formula & symmetry & functional & remark & mean electron mass [m_e] \\
\hline
AgSn2Br5 (silver tin bromide) & C2/c, No. 15 & DFT (LDA) & - & 0.63 \\
Fr3CsBr4F4 & Amm2 & DFT (r2SCAN) & - & 1.26 \\
Sr2LuFeO6 (strontium lutetium iron oxide) & Fm-3m, No. 225 & DFT-PBEsol & not the ground state; doubtful: the gap is so narrow that the bands may be inverted & 0.59 \\
GaRbC2O6 & R-3, No. 148 & r2SCAN+D3(BJ) & - & 1.06 \\
RbSnSb (rubidium tin antimonide) & R3m, No. 160 & DFT (r2SCAN) & - & 0.09 \\
W2CrSe4Te2 & P3m1 & r2SCAN+rVV10 & not the ground state; doubtful & 1.67 \\
SnZn2Se3S & Cm, No. 8 & DFT (r2SCAN) & - & 0.20 \\
MgCrO4 (magnesium chromate) & P21/c, No. 14 & GAM & - & 4.13 \\
RbCdInI6 (rubidium cadmium indium iodide) & P312, No. 149 & HLE17 & - & 1.04 \\
Sr3Sc4O9 (strontium scandium oxide) & R3, No. 146 & DFT-PBEsol & - & 0.71 \\
YLuO3 (yttrium lutetium oxide) & R32, No. 155 & DFT (r2SCAN) & - & 0.47 \\
YGe2TaO8 & I-4m2, No. 119 & DFT-PBEsol & doubtful & 1.53 \\